reaction of OH⁻ with the SiGe oxide model cluster SiF3-OGe(OH)3 in water that breaks the Si–O bond, associative pathway, 3 additional explicit waters, etchant concentration 1 mol/L | ωB97M-V/SMD//B3LYP-D4 (remark: this method missed its lab check) | relative Gibbs energy of intermediate 3 (adduct, 25 °C, separated reactants = 0): -45.4 kJ/mol | Gibbs free energy of the product complex relative to the separated reactants at 25 °C: -79.4 kJ/mol
H3PO4-assisted Si(NH2)2(OH)-N(SiH3)2 + H2O reaction (aqueous Si–N cleavage, silicon nitride cluster model), associative pathway, 3 additional explicit waters, etchant concentration 1 mol/L | ωB97M-V/C-PCM//B3LYP-D4 (remark: this method missed its lab check) | relative Gibbs energy of intermediate 3 (adduct, 25 °C, separated reactants = 0): -34.1 kJ/mol | ΔG_IM4 relative to the sum of the isolated reactants (adduct, T = 25 °C): -50.2 kJ/mol | free energy of TS5 (Si-O bond breaking) at 25 °C with respect to the separated reactants: -14.8 kJ/mol | G_rel of the 5th intermediate (adduct, T = 25 °C, referenced to separated reactants): -41.6 kJ/mol | Gibbs energy of the sixth transition state relative to the separated reactants (Si-O forms, 25 °C): -0.2 kJ/mol | free-energy change for forming the sixth intermediate (adduct) from the separated reactants at 25 °C: -8.4 kJ/mol
Si–N scission reaction between F⁻ and a water-solvated silicon nitride cluster (Si(NH2)2F-NHSiH3), associative pathway, 2 additional explicit waters, etchant concentration 1 mol/L | DLPNO-CCSD(T)/CBS//B3LYP-D4 plus ωB97M-V/SMD solvation (remark: this method missed its lab check) | relative Gibbs energy of intermediate 3 (adduct, 25 °C, separated reactants = 0): 17.1 kJ/mol | ΔG_IM4 relative to the sum of the isolated reactants (adduct, T = 25 °C): 54.0 kJ/mol | Gibbs energy of the fifth transition state relative to the separated reactants (Si-N breaks and H transfer, 25 °C): 62.2 kJ/mol | Gibbs free energy of the product complex relative to the separated reactants at 25 °C: -26.0 kJ/mol
H2SO4-assisted Si(NHSiH3)2(OH)-NHSiH3 + H2O reaction (aqueous Si–N cleavage, silicon nitride cluster model), microsolvated by 3 additional H2O, c(preassociated etchant) = 1 mol/L, associative path | ωB97M-V/C-PCM//B3LYP-D4 (remark: this method missed its lab check) | relative Gibbs energy of intermediate 3 (adduct, 25 °C, separated reactants = 0): 2.5 kJ/mol | ΔG_TS4 relative to the sum of the isolated reactants (Si-N scission, T = 25 °C): 11.7 kJ/mol | Gibbs free energy of the product complex relative to the separated reactants at 25 °C: -46.2 kJ/mol
cleavage of the Hf–O bond by H2O2 (O–O bond retained) in water for the Hf(OH)3-OHf(OH)3 cluster model of HfO2, 3 additional explicit water molecules, 1 M etchant, pathway in which the metal first binds the incoming group | LC-ωPBE-D3(BJ)/SMD//B3LYP-D4 (remark: this method missed its lab check; includes the metal's uptake of water; the metal may hold too few waters; forms with a further bridge, which can be much lower, were left out) | G_rel of intermediate 3 (bond intact, new non-H2O ligand on metal, zero at separated reactants, 25 °C): -86.8 kJ/mol | free energy of TS4 (2 hydrogen transfers) relative to the isolated reactants at 25 °C: -35.5 kJ/mol | Gibbs energy of the fourth intermediate relative to the separated reactants (with the bond whole and a new group other than water on the metal, 25 °C): -41.2 kJ/mol | free energy of TS5 (Hf-O bond breaking) at 25 °C with respect to the separated reactants: -34.4 kJ/mol | Gibbs free energy of the product complex relative to the separated reactants at 25 °C: -47.8 kJ/mol
cleavage of the Si–Si bond in the Si cluster model Si(OH)F2-SiH3 by aqueous HF2⁻, associative pathway, 3 additional explicit waters, etchant concentration 1 mol/L | LC-ωPBE-D3(BJ)/SMD//B3LYP-D4 (remark: this method missed its lab check) | Gibbs energy at 25 °C of the third reaction intermediate (bond broken, new group bonded to the center) minus that of the separated reactants: 50.9 kJ/mol | Gibbs energy of the fourth intermediate relative to the separated reactants (with the bond broken and a new group on the center, 25 °C): 55.3 kJ/mol | Gibbs free energy of the product complex relative to the separated reactants at 25 °C: -113.9 kJ/mol
the aqueous cleavage of the In-As bond of In(OH)2(H2O)-AsH2 (a cluster model of InAs) by HF2⁻, 3 further explicit waters, etchant at 1 mol/L, a path on which the metal first binds the new group | r2SCAN-D4/SMD//B3LYP-D4 (remark: this method missed its lab check; includes the metal's uptake of water; the metal may hold too few waters) | G_rel of intermediate 3 (bond intact, new non-H2O ligand on metal, zero at separated reactants, 25 °C): 6.9 kJ/mol | ΔG_TS4 relative to the sum of the isolated reactants (In-As scission, T = 25 °C): 22.0 kJ/mol | Gibbs free energy of the product complex relative to the separated reactants at 25 °C: 8.8 kJ/mol
Si(OH)F2-OSiH3 + 2 HF reaction (aqueous, Si-O cleavage, SiO2 cluster model), microsolvated by 3 additional H2O, c(preassociated etchant) = 1 mol/L, associative path | PBE0-D3(BJ)/SMD//B3LYP-D4 (remark: this method missed its lab check; a structure keeps a stray imaginary mode) | relative Gibbs energy of intermediate 3 (adduct, 25 °C, separated reactants = 0): 16.5 kJ/mol
attack of HCl(aq) that breaks the Si–N bond of Si(NH2)2F-NHSiH3 (a cluster representing silicon nitride), microsolvated by 3 additional H2O, c(preassociated etchant) = 1 mol/L, associative path | r2SCAN-D4/SMD//B3LYP-D4 (remark: this method missed its lab check) | relative Gibbs energy of intermediate 3 (adduct, 25 °C, separated reactants = 0): -61.7 kJ/mol | Gibbs free energy of TS4 (Si–Cl bond formation) relative to the separated reactants at 25 °C: 12.3 kJ/mol | ΔG_IM4 relative to the sum of the isolated reactants (adduct, T = 25 °C): -7.4 kJ/mol | free energy of TS5 (Si-N bond breaking) at 25 °C with respect to the separated reactants: 13.3 kJ/mol | Gibbs free energy of the product complex relative to the separated reactants at 25 °C: -35.0 kJ/mol
acid hydrolysis of the Si–N bond in the silicon nitride cluster model Si(NH2)3-N(SiH3)2 by H3O⁺ in aqueous solution, associative pathway, 3 additional explicit waters, etchant concentration 1 mol/L | PBE0-D3(BJ)/SMD//B3LYP-D4 (remark: this method missed its lab check) | relative Gibbs energy of intermediate 3 (adduct, 25 °C, separated reactants = 0): -93.9 kJ/mol | ΔG_IM4 relative to the sum of the isolated reactants (adduct, T = 25 °C): -25.6 kJ/mol | ΔG(TS5) vs. separated reactants (H transfer, 25 °C): -20.2 kJ/mol | G_rel of the 5th intermediate (adduct, T = 25 °C, referenced to separated reactants): -29.1 kJ/mol | ΔG(TS6, Si–N cleavage) vs. separated reactants at 25 °C: -22.0 kJ/mol | Gibbs free energy of the product complex relative to the separated reactants at 25 °C: -103.9 kJ/mol
the aqueous cleavage of the Zr-O bond of ZrF3-OZr(OH)3 (a cluster model of ZrO2) by HF2⁻, 3 further explicit waters, etchant at 1 mol/L, a path on which the metal first binds the new group | r2SCAN-D4/SMD//B3LYP-D4 (remark: this method missed its lab check; includes the metal's uptake of water; the metal may hold too few waters; forms with a further bridge, which can be much lower, were left out) | G_rel of intermediate 3 (bond intact, new non-H2O ligand on metal, zero at separated reactants, 25 °C): -172.6 kJ/mol | ΔG_TS4 relative to the sum of the isolated reactants (Zr-O scission, T = 25 °C): -127.0 kJ/mol | Gibbs free energy of the product complex relative to the separated reactants at 25 °C: -161.2 kJ/mol
aqueous-phase scission of the germanium–silicon bond in Ge(OH)2F-SiH3 (a molecular model for SiGe) by the HF2⁻ ion, associative pathway, 3 additional explicit waters, etchant concentration 1 mol/L | ωB97M-V/C-PCM//B3LYP-D4 (remark: this method missed its lab check) | Gibbs energy at 25 °C of the third reaction intermediate (bond broken, new group bonded to the center) minus that of the separated reactants: 132.2 kJ/mol | free energy of TS4 (2 hydrogen transfers) relative to the isolated reactants at 25 °C: 142.0 kJ/mol | Gibbs free energy of the product complex relative to the separated reactants at 25 °C: -35.4 kJ/mol
Ge–O bond cleavage in GeCl(OH)2-OGeH3 (a cluster model of GeO2) by F⁻ in aqueous solution, associative pathway, 3 additional explicit waters, etchant concentration 1 mol/L | r2SCAN-D4/SMD//B3LYP-D4 (remark: this method missed its lab check) | relative Gibbs energy of intermediate 3 (adduct, 25 °C, separated reactants = 0): 10.6 kJ/mol | ΔG_TS4 relative to the sum of the isolated reactants (Ge-O scission, T = 25 °C): 22.6 kJ/mol | Gibbs free energy of the product complex relative to the separated reactants at 25 °C: -13.7 kJ/mol
H3PO4-mediated Zr–O bond scission in the ZrO2 model cluster ZrF3-OZr(OH)3 in water, 3 additional explicit water molecules, 1 M etchant, pathway in which the metal first binds the incoming group | ωB97M-V/C-PCM//B3LYP-D4 (remark: this method missed its lab check; includes the metal's uptake of water; the metal may hold too few waters; forms with a further bridge, which can be much lower, were left out) | G_rel of intermediate 3 (bond intact, new non-H2O ligand on metal, zero at separated reactants, 25 °C): -178.0 kJ/mol | ΔG_TS4 relative to the sum of the isolated reactants (Zr-O scission, T = 25 °C): -107.7 kJ/mol | Gibbs free energy of the product complex relative to the separated reactants at 25 °C: -101.6 kJ/mol
aqueous cleavage of the Si-N bond of Si(NH2)2F-NHSiH3 (a cluster model of silicon nitride) by water (helped by NH4⁺), associative pathway, 3 additional explicit waters, etchant concentration 1 mol/L | LC-ωPBE-D3(BJ)/SMD//B3LYP-D4 (remark: this method missed its lab check) | relative Gibbs energy of intermediate 3 (adduct, 25 °C, separated reactants = 0): -22.5 kJ/mol | fourth transition-state free energy with respect to infinitely separated reactants (hydrogen transfer, 25 °C): -17.2 kJ/mol | ΔG_IM4 relative to the sum of the isolated reactants (adduct, T = 25 °C): -26.5 kJ/mol | Gibbs energy of the fifth transition state relative to the separated reactants (Si-O forms and H transfer, 25 °C): 3.1 kJ/mol | G_rel of the 5th intermediate (adduct, T = 25 °C, referenced to separated reactants): -42.3 kJ/mol | Gibbs energy of the sixth transition state relative to the separated reactants (2 H transfers, 25 °C): -20.6 kJ/mol
aqueous reaction Si(NHSiH3)3-NH2 + NH2O⁻ (Si–N scission, SiN_x cluster model), associative pathway, 3 additional explicit waters, etchant concentration 1 mol/L | LC-ωPBE-D3(BJ)/SMD//B3LYP-D4 (remark: this method missed its lab check) | relative Gibbs energy of intermediate 3 (adduct, 25 °C, separated reactants = 0): 40.5 kJ/mol | ΔG_TS4 relative to the sum of the isolated reactants (Si-N scission, T = 25 °C): 44.9 kJ/mol | Gibbs free energy of the product complex relative to the separated reactants at 25 °C: -25.2 kJ/mol
NH3-mediated Si–O bond scission in the SiO2 model cluster Si(OH)2F-OSiH3 in water, associative pathway, 3 additional explicit waters, etchant concentration 1 mol/L | LC-ωPBE-D3(BJ)/SMD//B3LYP-D4 (remark: this method missed its lab check) | relative Gibbs energy of intermediate 3 (adduct, 25 °C, separated reactants = 0): 78.0 kJ/mol | ΔG_TS4 relative to the sum of the isolated reactants (Si-O scission, T = 25 °C): 84.9 kJ/mol | Gibbs free energy of the product complex relative to the separated reactants at 25 °C: 27.4 kJ/mol
the aqueous cleavage of the Ge-O bond of Ge(OH)3-OSiH3 (a cluster model of SiGe's oxide) by H2SO4, 3 further explicit waters, etchant at 1 mol/L, its parts already together, associative path | LC-ωPBE-D3(BJ)/SMD//B3LYP-D4 (remark: this method missed its lab check) | relative Gibbs energy of intermediate 3 (adduct, 25 °C, separated reactants = 0): 34.4 kJ/mol | ΔG_TS4 relative to the sum of the isolated reactants (Ge-O scission, T = 25 °C): 45.3 kJ/mol | Gibbs free energy of the product complex relative to the separated reactants at 25 °C: 41.3 kJ/mol
NH3-mediated Si–O bond scission in the SiO2 model cluster Si(OH)F2-OSiH3 in water, associative pathway, 3 additional explicit waters, etchant concentration 1 mol/L | ωB97M-V/SMD//B3LYP-D4 (remark: this method missed its lab check) | relative Gibbs energy of intermediate 3 (adduct, 25 °C, separated reactants = 0): 44.4 kJ/mol | ΔG_TS4 relative to the sum of the isolated reactants (Si-O scission, T = 25 °C): 45.5 kJ/mol | Gibbs free energy of the product complex relative to the separated reactants at 25 °C: 19.2 kJ/mol
aqueous-phase scission of the silicon–oxygen bond in Si(OH)F2-OSiH3 (a molecular model for SiO2) by the H2F3⁻ ion, associative pathway, 3 additional explicit waters, etchant concentration 1 mol/L | r2SCAN-D4/SMD//B3LYP-D4 (remark: this method missed its lab check) | relative Gibbs energy of intermediate 3 (adduct, 25 °C, separated reactants = 0): -32.5 kJ/mol | ΔG_IM4 relative to the sum of the isolated reactants (adduct, T = 25 °C): -31.9 kJ/mol | Gibbs energy of the fifth transition state relative to the separated reactants (Si-O breaks and H transfer, 25 °C): -4.9 kJ/mol | Gibbs free energy of the product complex relative to the separated reactants at 25 °C: -51.4 kJ/mol
H3PO4-mediated Ge–O bond scission in the GeO2 model cluster Ge(OH)F2-OGe(OH)3 in water, associative pathway, 3 additional explicit waters, etchant concentration 1 mol/L | ωB97M-V/C-PCM//B3LYP-D4 (remark: this method missed its lab check) | relative Gibbs energy of intermediate 3 (adduct, 25 °C, separated reactants = 0): -10.3 kJ/mol | ΔG_IM4 relative to the sum of the isolated reactants (adduct, T = 25 °C): 8.8 kJ/mol | free energy of TS5 (Ge-O bond breaking) at 25 °C with respect to the separated reactants: 10.4 kJ/mol | Gibbs free energy of the product complex relative to the separated reactants at 25 °C: 9.7 kJ/mol
aqueous reaction Si(NH2)2(OH)-NHSiH3 + H2F3⁻ (Si–N scission, SiN_x cluster model), associative pathway, 3 additional explicit waters, etchant concentration 1 mol/L | ωB97M-V/SMD//B3LYP-D4 (remark: this method missed its lab check) | relative Gibbs energy of intermediate 3 (adduct, 25 °C, separated reactants = 0): -80.7 kJ/mol | ΔG_IM4 relative to the sum of the isolated reactants (adduct, T = 25 °C): -36.7 kJ/mol | ΔG(TS5) vs. separated reactants (H transfer, 25 °C): -35.2 kJ/mol | G_rel of the 5th intermediate (adduct, T = 25 °C, referenced to separated reactants): -44.5 kJ/mol | ΔG(TS6, Si–N cleavage) vs. separated reactants at 25 °C: -38.5 kJ/mol | Gibbs free energy of the product complex relative to the separated reactants at 25 °C: -75.3 kJ/mol
Si–Sn hydrolysis (cluster: Si(OH)3-SnH3, model for: SiGeSn, reagent and solvent: water), associative reaction in pure water with 3 more waters included explicitly | ωB97M-V/SMD//B3LYP-D4 (remark: this method missed its lab check) | Gibbs energy at 25 °C of the third reaction intermediate (bond broken, new group bonded to the center) minus that of the separated reactants: 45.8 kJ/mol | ΔG‡ of TS4 measured from the separated reactants at 25 °C (Si–O scission and H transfer): 56.3 kJ/mol | Gibbs energy of the fourth intermediate relative to the separated reactants (with the bond broken and a new group on the center, 25 °C): 14.9 kJ/mol | ΔG(TS5) vs. separated reactants (H transfer, 25 °C): 21.6 kJ/mol | Gibbs free energy of the product complex relative to the separated reactants at 25 °C: -79.8 kJ/mol
attack of HCl(aq) that breaks the Si–N bond of SiF3-N(SiH3)2 (a cluster representing silicon nitride), microsolvated by 3 additional H2O, c(preassociated etchant) = 1 mol/L, associative path | r2SCAN-D4/SMD//B3LYP-D4 (remark: this method missed its lab check) | relative Gibbs energy of intermediate 3 (adduct, 25 °C, separated reactants = 0): 14.0 kJ/mol | Gibbs energy of the fourth transition state relative to the separated reactants (Si-Cl forms and H transfer, 25 °C): 51.9 kJ/mol | ΔG_IM4 relative to the sum of the isolated reactants (adduct, T = 25 °C): 38.1 kJ/mol | free energy of TS5 (Si-N bond breaking) at 25 °C with respect to the separated reactants: 46.3 kJ/mol | Gibbs free energy of the product complex relative to the separated reactants at 25 °C: 12.1 kJ/mol